When a single Ir adatom on a (1×1) Ir monolayer on Cu(111) is calculated with transition-state theory on PBEsol (remark: not checked against measurements; the adatom is partly embedded, or the surface buckles under it; the added element's arrangement is assumed; the prefactor is assumed, and may be tenfold off), the single-path hopping rate in the most favorable direction at 25 °C is 7100 s⁻¹, the single-path hopping rate in the most favorable direction at 100 °C is 560000 s⁻¹, the single-path hopping rate in the most favorable direction at 250 °C is 8.7e+07 s⁻¹ and the single-path hopping rate in the most favorable direction at 400 °C is 1.5e+09 s⁻¹.

When a single Ru adatom on Ru(0001) with Ni in a quarter of its top layer is calculated with transition-state theory on r2SCAN+rVV10 (remark: not checked against measurements; the added element's arrangement is assumed), the single-path hopping rate in the most favorable direction at 25 °C is 6.5 s⁻¹, the single-path hopping rate in the most favorable direction at 100 °C is 1600 s⁻¹, the single-path hopping rate in the most favorable direction at 250 °C is 870000 s⁻¹ and the single-path hopping rate in the most favorable direction at 400 °C is 2.8e+07 s⁻¹.